HfWIn4 [No. 216]
functional: DFT (LDA)
formation energy: 0.64 eV per atom

CdHg2Zn2Se5 [No. 160]
functional: DFT (r2SCAN)
formation energy: -0.56 eV per atom

InGa3Al2N6 [No. 25]
functional: DFT (LDA)
formation energy: -0.98 eV per atom

V3Si5Ge [No. 5]
functional: optB88-vdW
remark: doubtful: it includes the strain energy of another functional's geometry
formation energy: -0.27 eV per atom

VTa4 [No. 166]
functional: hybrid DFT (HSE06)
remark: doubtful: it includes the strain energy of another functional's geometry
formation energy: 0.04 eV per atom

SrLiBi [P-6m2]
functional: hybrid DFT (HSE06)
formation energy: -0.87 eV per atom

Sc2N [No. 141]
functional: DFT (PBEsol)
formation energy: -1.36 eV per atom

CaCdZnTe2Se [No. 5]
functional: r2SCAN+rVV10
remark: doubtful: it includes the strain energy of another functional's geometry
formation energy: -0.91 eV per atom

WNbCN [No. 51]
functional: DFT (LDA)
remark: doubtful: it includes the strain energy of another functional's geometry
formation energy: -0.77 eV per atom

In5P3SO2 [Pmm2]
functional: DFT (LDA)
formation energy: -0.57 eV per atom

Al4N2PSb [Cm]
functional: hybrid DFT (HSE06)
formation energy: -0.42 eV per atom

LiBaInBi2 [No. 119]
functional: PET-OMat-S (machine-learned potential)
formation energy: -0.55 eV per atom

Ac3LuO6 [No. 8]
functional: DFT (PBEsol)
formation energy: -3.36 eV per atom

Sc3As2S [No. 164]
functional: hybrid DFT (HSE06)
formation energy: -1.77 eV per atom

V4Au2CN [No. 164]
functional: DFT (LDA)
formation energy: -0.69 eV per atom

T′-phase La2CuO4
functional: r2SCAN+rVV10
formation energy: -2.92 eV per atom

Ti3Rh [No. 221]
functional: DFT (PBEsol)
formation energy: -0.28 eV per atom

LaPd4Zn [No. 216]
functional: N12
formation energy: -0.60 eV per atom

YAlGe [No. 189]
functional: DFT (r2SCAN)
formation energy: -0.63 eV per atom

Y3Sb2Te [No. 164]
functional: SG4
formation energy: -1.28 eV per atom

TiRh2Ga [P4/mmm]
functional: AM05
formation energy: -0.76 eV per atom

Lu2PtO2 [No. 139]
functional: DFT (PBEsol)
formation energy: -2.55 eV per atom

HfZrTi2N4 [No. 25]
functional: DFT (LDA)
remark: doubtful: it includes the strain energy of another functional's geometry
formation energy: -2.05 eV per atom

Ca2MgBiAs [No. 36]
functional: r2SCAN+D3(BJ)
remark: doubtful: it includes the strain energy of another functional's geometry
formation energy: -1.06 eV per atom

Al4NP2Bi [P-4m2]
functional: DFT (PBEsol)
formation energy: -0.33 eV per atom

Mg2Zn4Se4STe [No. 1]
functional: PET-OMAD-S+D3(BJ) (machine-learned potential)
formation energy: -0.78 eV per atom

Mn3Fe [No. 221]
functional: DFT (r2SCAN)
formation energy: 0.57 eV per atom

Sr2Ca4Te3Se3 [No. 12]
functional: AM05
remark: doubtful: it includes the strain energy of another functional's geometry
formation energy: -1.80 eV per atom

GaPbO3 [P-31m]
functional: MACE-MPA-0 (machine-learned potential)
formation energy: -1.39 eV per atom

PbGa2S2Se2 [Cccm]
functional: hybrid DFT (HSE06)
formation energy: -0.72 eV per atom

BeAg2GeO4 [I-4]
functional: hybrid DFT (HSE06)
formation energy: -1.37 eV per atom

BaTiF6 [Fm-3m]
functional: AM05
remark: doubtful: it includes the strain energy of another functional's geometry
formation energy: -3.60 eV per atom